DFT results

* low-density a-InGaZnO<sub>4</sub> model with ρ = 4.75 g·cm⁻³, O atom (of a hydroxyl; neighbours In at 2.12 Å (which has 5 O), In at 2.40 Å (5 O); H at 0.979 Å; 0.98 Å from the defect) at interstitial H (charge +1; as a hydroxyl; nearest metals In at 2.6 Å, In at 2.6 Å, In at 3.0 Å, Ga at 3.0 Å and Zn at 3.3 Å): HSE06 ΔSCF on r2SCAN geometries (remark: a learned potential made the glass; without the cell's charged background, about 0.2 eV higher per unit of positive charge) E<sub>B</sub>(O 1s) − ⟨E<sub>B</sub>(O 1s, defect-free film)⟩ 1.39 eV
* (101)-oriented α-cristobalite SiO<sub>2</sub> with a single-silanol surface concentration of 4.9 × 10¹⁴ cm⁻², O atom (in Cl2OV; bonded to V; accepting an H bond from O) of the adsorbed product of the step O-H* + VOCl3 → O-VOCl2* + HCl, θ = 0.61 nm⁻²: PBEsol ΔSCF on r2SCAN+rVV10 geometries (remark: not checked against measurements; the product may have lower forms) O 1s binding energy shift relative to O bonded to V in gas-phase VOCl<sub>3</sub> -0.80 eV